DFT results

Within r²SCAN, Co occupying Si sites at the coincidence-lattice interface of B20-structured CoSi(001) against N-terminated TiN(111) (one antisite atom per 1.15 nm², matched at 6:15 surface cells, rotated by 0°, TiN strained by 1.5% and -2.4%) (remark: not checked against measurements; an idealized interface, with no sites tried inside the TiN; the host has moments that may be an artifact; the interface was relaxed in a higher electronic state) is found to have a ΔE_seg for the lowest-energy segregation site, bulk CoSi substitutional reference (negative = attractive) of -1.31 eV.